Computed values

| Formula | Symmetry | Theory | Remark | Result | measured |
|---|---|---|---|---|---|
| fluorite-type yttrium dihydride | - | PBE | - | magnetic moment per atom 0.00 μB/atom | - |
| Ac$_{2}$SbTe | P4/mmm | r2SCAN | - | volume per atom 38.5 Å³/atom | - |
| Al2O3: α-Al2O3 with 2 N added and 1 O removed, in charge state −2, structure 3e4474 | - | Our DFT code (PBEsol) | - | energy referenced to the starting point -0.11 eV | - |
| RbYSe$_{2}$ | R-3m | r2SCAN+rVV10 | - | magnetic moment per atom 0.00 μB/atom | - |
| (2 2 1) CeZr$_{3}$ surface | Pm-3m | PBE | perhaps lowered by a distortion | surface energy γ 1.34 J m⁻² | - |
| CaCuN | P4/mmm | r2SCAN | - | theoretical electronic band gap 0.00 eV | - |
| Pb3NiF4 | P-43m | r2SCAN+U | the magnetic order is undecided | max. atomic moment 0.11 Bohr magnetons; μ$_{0M}$ 0.01 T; magnitude of the spin polarisation of the Fermi-level density of states 4 %; energy change from FM to the most stable non-FM ordering 0.0 meV per magnetic atom | - |
| (10-10) CaGaSiH surface | P3m1 | r2SCAN+rVV10 | - | surface energy γ 1.03 J m⁻² | - |
| Tl in the Cu matrix at −1.5 GPa and a temperature of 250 °C | - | Our DFT code (LDA) | positive pressure is hydrostatic tension | solute–vacancy binding energy 0.492 eV; solute relaxation volume Ω$_{rel}$ 11.8 Å³; activation energy Q for solute diffusion 1.80 eV; log10 of the impurity diffusion coefficient in cm² s⁻¹ -19.42 | - |
| H in Rh with 10000 ppm In at 141 °C and +1.2 GPa | - | PBE with harmonic transition-state theory and trapping | positive pressure is hydrostatic tension | base-10 logarithm of the apparent diffusion coefficient D$_{app}$ in m² s⁻¹ -12.14; log10 of the permeability P in mol m^-1 s^-1 Pa^-0.5 -14.88 | - |
| lithium hexafluoroplumbate | P4$_{2}$/mnm | r2SCAN+rVV10 | - | average electron effective mass 0.97 m_e | - |
| Th$_{3}$RuSb$_{3}$ | I-4m2 | LDA | - | magnetic moment per atom 0.00 μB/atom | - |
| Ra7Ba25O32 | Pm-3m | r2SCAN | - | ΔE$_{f}$ -2.70 eV/atom | - |
| Ba$_{2}$SmInTe$_{5}$ | Cmc2$_{1}$ | r2SCAN+rVV10 | 4f moments left out | magnetic moment per atom 0.00 μB/atom | - |
| HfNF | R-3m | r2SCAN+D4 | - | ΔE$_{f}$ -2.76 eV/atom | - |
| TiS | P63/mmc | PBE | - | ΔE$_{f}$ -1.44 eV/atom | formation enthalpy -271.96 kJ/mol, or -1.4093 eV/atom (NiAs type, 298 K) |
| Ni$_{3}$Ge alloyed with 3% Si occupying Ge sites | - | VASP (PBEsol), unrelaxed | - | glide-plane antiphase boundary energy γ$_{APB}$ 763 mJ/m²; cross-slip plane antiphase boundary energy 593 mJ/m²; relative change in unit-cell parameter caused by the solute -0.224 % | - |
| calcium silicon nitride | Pna2$_{1}$ | an estimate of Eu²⁺'s light (r2SCAN+U ΔSCF and a learned potential's force constants, scaled to measurement) | - | predicted 5d → 4f emission energy E$_{em}$ of Eu²⁺ 2.13 eV | - |
| (1 1 1) HfZr$_{2}$ surface | Cmcm | r2SCAN | - | surface energy γ 2.01 J m⁻² | - |
| LaB6 | Pm-3m | r2SCAN | - | theoretical electronic band gap 0.00 eV | - |
| TlPb$_{2}$Cl$_{7}$ | C2/m | r2SCAN+rVV10 | - | crystallographic density D$_{x}$ 5.23 g/cm^3; E$_{compound}$ − E$_{competing}$ phases 79 meV per atom; crystal binding energy relative to isolated atoms 2.95 eV/atom | - |
| (0 0 1) PbSe$_{3}$ surface | I4/mcm | r2SCAN+rVV10 | - | surface energy γ 0.16 J m⁻² | - |
| RhSn$_{2}$ | Cmce | r2SCAN | - | magnetic moment per atom 0.00 μB/atom | - |
| (1 2 1) Tb$_{3}$Cu$_{4}$Si$_{4}$ surface | Immm | RPBE | - | adsorption energy of atomic hydrogen at the GGA-RPBE level -0.34 eV; ΔE$_{ads}$(CH$_{3}$) at the RPBE level 0.45 eV; H adsorption energy minus CH$_{3}$ adsorption energy (RPBE) -0.79 eV | - |